SrV2O6 (Pnma), gap: HSE06 by the Bethe-Salpeter equation (on r²SCAN's bands) -> binding energy of the lowest singlet exciton by the Bethe-Salpeter equation 1.613 eV, height of the first bright exciton above the lowest singlet 616 meV, separation of the lowest singlet from the first that isn't dark 112 meV, total oscillator strength of the first bright exciton 0.46 per nm³, best-polarised oscillator strength of the first bright exciton 1.4 per nm³, height of the lowest singlet exciton above the lowest triplet 167.6 meV
BaZnO2 (P3121) by the Bethe-Salpeter equation (on r²SCAN's bands) -> binding energy of the lowest singlet exciton by the Bethe-Salpeter equation 0.333 eV, height of the first bright exciton above the lowest singlet 0.000 meV, separation of the lowest singlet from the first that isn't dark 0.000 meV, total oscillator strength of the first bright exciton 0.97 per nm³, best-polarised oscillator strength of the first bright exciton 1.5 per nm³
triclinic La8Sc7SbO24 (#2) by the Bethe-Salpeter equation (on r²SCAN's bands) -> binding energy of the lowest singlet exciton by the Bethe-Salpeter equation 0.446 eV, height of the lowest singlet exciton above the lowest triplet 214.3 meV
rhombohedral Ba15Zr12Ti4SnO48 (#160) by the Bethe-Salpeter equation (on r²SCAN's bands) -> binding energy of the lowest singlet exciton by the Bethe-Salpeter equation 0.463 eV, height of the lowest singlet exciton above the lowest triplet 64.1 meV